Calculated properties

According to hybrid DFT (HSE06), the Al-F pair (Al$_{Si}$–F$_{i}$) in 4H-SiC (in its lowest form at each charge) (remark: the pair may not be bound; not checked against measurements) has a change in formation energy at a hydrostatic volume change of -1.5% (charge -2, Fermi level at the valence band top) of 276 meV, a change in formation energy at a hydrostatic volume change of +1.5% (charge -2, Fermi level at the valence band top) of -271 meV, a change in formation energy at -2% biaxial strain in the (001) plane (charge -2, Fermi level at the valence band top) of 475 meV, a change in formation energy at +2% biaxial strain in the (001) plane (charge -2, Fermi level at the valence band top) of -819 meV, a change in formation energy at -1% strain under uniaxial stress along [100] in the most favourable orientation (charge -2, Fermi level at the valence band top) of -13 meV and a change in formation energy at +1% strain under uniaxial stress along [100] in the most favourable orientation (charge -2, Fermi level at the valence band top) of -204 meV. At the hybrid DFT (HSE06) level, the P-vacancy pair (P$_{Si}$–V$_{Si}$) in α-quartz SiO$_{2}$ (in its lowest form at each charge) (remark: the supercell may bias an open shell's anisotropy; depends on the cell's size; not checked against measurements) shows a change in formation energy at a hydrostatic volume change of -1.5% (charge 0) of -54 meV, a change in formation energy at a hydrostatic volume change of +1.5% (charge 0) of 69 meV, a change in formation energy at -2% biaxial strain in the (001) plane (charge 0) of 43 meV, a change in formation energy at -1% strain under uniaxial stress along [100] in the most favourable orientation (charge 0) of -71 meV and a change in formation energy at +1% strain under uniaxial stress along [100] in the most favourable orientation (charge 0) of -36 meV. According to hybrid DFT (HSE06), the P–vacancy pair (E center) (P$_{Ge}$–V$_{Ge}$) in Ge (in its lowest form at each charge) (remark: the spin is unsure) has a change in formation energy at a hydrostatic volume change of -1.5% (charge -1, Fermi level at the valence band top) of -149 meV, a change in formation energy at a hydrostatic volume change of +1.5% (charge -1, Fermi level at the valence band top) of 126 meV, a change in formation energy at -2% biaxial strain in the (001) plane in the most favourable orientation (charge -1, Fermi level at the valence band top) of -435 meV, a change in formation energy at +2% biaxial strain in the (001) plane in the most favourable orientation (charge -1, Fermi level at the valence band top) of -19 meV, a change in formation energy at -1% strain under uniaxial stress along [110] in the most favourable orientation (charge -1, Fermi level at the valence band top) of -179 meV and a change in formation energy at +1% strain under uniaxial stress along [110] in the most favourable orientation (charge -1, Fermi level at the valence band top) of -34 meV.